- Ta2Se (P4/nmm, No. 129), -2.4% uniaxial strain along [110]: rVV10 (remark: without LO-TO splitting) maximum zone-center phonon frequency (no LO-TO splitting) 200 cm^-1
- YCuSe2 (P3m1, No. 156): r2SCAN (remark: without LO-TO splitting) maximum zone-center phonon frequency (no LO-TO splitting) 221 cm^-1
- BaMg2P2O8 (R-3, No. 148): PBEsol (remark: without LO-TO splitting) maximum zone-center phonon frequency (no LO-TO splitting) 1146 cm^-1
- TlPF4 (C2, No. 5): SevenNet-l3i5 (machine-learned potential) (remark: without LO-TO splitting) maximum zone-center phonon frequency (no LO-TO splitting) 761 cm^-1
- Y2Ag (I4/mcm, No. 140): HSE06 (remark: without LO-TO splitting) maximum zone-center phonon frequency (no LO-TO splitting) 128 cm^-1
- ErCoCu (Imma, No. 74): PET-OMat-S (machine-learned potential) (remark: without LO-TO splitting) maximum zone-center phonon frequency (no LO-TO splitting) 273 cm^-1
- Cd2HgZnS4 (Pmm2): PET-OMat-S (machine-learned potential) (remark: without LO-TO splitting) maximum zone-center phonon frequency (no LO-TO splitting) 290 cm^-1
- In2GeTe (I-42d): SG4 (remark: without LO-TO splitting) maximum zone-center phonon frequency (no LO-TO splitting) 240 cm^-1
- YInSc2Te2 (P4mm, No. 99), +1.6% biaxial strain in the (001) plane: PET-OMat-S (machine-learned potential) (remark: without LO-TO splitting) maximum zone-center phonon frequency (no LO-TO splitting) 234 cm^-1
- VZrCN (R-3m, No. 166): SevenNet-l3i5 (machine-learned potential) (remark: without LO-TO splitting) maximum zone-center phonon frequency (no LO-TO splitting) 618 cm^-1
- ScNiSn (F-43m, No. 216): PET-OMAD-S (machine-learned potential) (remark: without LO-TO splitting) maximum zone-center phonon frequency (no LO-TO splitting) 222 cm^-1
- CaCu2GeS4 (I222): r2SCAN (remark: without LO-TO splitting) maximum zone-center phonon frequency (no LO-TO splitting) 393 cm^-1
- CaScAu2Ga2 (P-3m1, No. 164), at 4 GPa: PET-OMAD-S (machine-learned potential) (remark: without LO-TO splitting) maximum zone-center phonon frequency (no LO-TO splitting) 239 cm^-1
- NiAu (P4/nmm): PET-OMat-S (machine-learned potential) (remark: without LO-TO splitting) maximum zone-center phonon frequency (no LO-TO splitting) 232 cm^-1
- ZrSn3Se8 (R-3m, No. 166): rVV10 (remark: without LO-TO splitting) maximum zone-center phonon frequency (no LO-TO splitting) 221 cm^-1
- Cs2YLuS4 (P-3m1, No. 164), on the lattice of Cs2LaLuS4: r2SCAN+D3(BJ)-ATM (remark: without LO-TO splitting) maximum zone-center phonon frequency (no LO-TO splitting) 287 cm^-1
- PdAuAgGa (I-4m2, No. 119): PET-OMat-S (machine-learned potential) (remark: without LO-TO splitting) maximum zone-center phonon frequency (no LO-TO splitting) 167 cm^-1
- La2NiSn (R3m, No. 160): HSE06 (remark: without LO-TO splitting) maximum zone-center phonon frequency (no LO-TO splitting) 183 cm^-1
- InGa2TeSe2 (P3m1, No. 156): rVV10 (remark: without LO-TO splitting) maximum zone-center phonon frequency (no LO-TO splitting) 268 cm^-1
- Li2Ca2PAs (P-6m2): PBEsol (remark: without LO-TO splitting) maximum zone-center phonon frequency (no LO-TO splitting) 458 cm^-1
- Ga2Al2N3P (P3m1, No. 156), +1.6% biaxial strain in the (0001) plane: r2SCAN (remark: without LO-TO splitting) maximum zone-center phonon frequency (no LO-TO splitting) 740 cm^-1
- PtTe2 (P-3m1), +1.5% shear strain between [1-100] and [11-20]: HSEsol (remark: without LO-TO splitting) maximum zone-center phonon frequency (no LO-TO splitting) 183 cm^-1
- Al7P3Bi2Sb2 (R3m, No. 160): PET-OMAD-S (machine-learned potential) (remark: without LO-TO splitting) maximum zone-center phonon frequency (no LO-TO splitting) 415 cm^-1
- Ba2Ag (P-3m1, No. 164): SOGGA (remark: without LO-TO splitting) maximum zone-center phonon frequency (no LO-TO splitting) 94 cm^-1
- SrGeP (P4/nmm, No. 129): PBEsol (remark: without LO-TO splitting) maximum zone-center phonon frequency (no LO-TO splitting) 396 cm^-1
- NbNi2 (Immm): r2SCAN (remark: without LO-TO splitting) maximum zone-center phonon frequency (no LO-TO splitting) 239 cm^-1
- Sr2Ni3 (P-3m1, No. 164): PBEsol (remark: without LO-TO splitting) maximum zone-center phonon frequency (no LO-TO splitting) 273 cm^-1
- Ta3W2Nb (Cmm2, No. 35): PBEsol (remark: without LO-TO splitting) maximum zone-center phonon frequency (no LO-TO splitting) 200 cm^-1
- YZrPtPd (F-43m, No. 216): PBEsol (remark: without LO-TO splitting) maximum zone-center phonon frequency (no LO-TO splitting) 184 cm^-1
- CuAgCdSnS2Te2 (C2, No. 5): PBEsol (remark: without LO-TO splitting) maximum zone-center phonon frequency (no LO-TO splitting) 290 cm^-1
- InAu2AsS4 (P1, No. 1): PET-OMat-S+D3(BJ) (machine-learned potential) (remark: without LO-TO splitting) maximum zone-center phonon frequency (no LO-TO splitting) 356 cm^-1
- YAsS2 (Cm, No. 8): PBEsol (remark: without LO-TO splitting) maximum zone-center phonon frequency (no LO-TO splitting) 357 cm^-1